Simulation summary

According to RPBE//rev-vdW-DF2, the reaction MoH2Cp2* + O* → MoH2(cyclo[CCHCHCHCH])(Cp)* + OH* on Mo(110) (remark: this method puts whole depositions too far uphill; an adsorbate's ring lies on the surface, and has nearly left its metal) has a ΔEr (each adsorbed species calculated separately) of 0.19 eV.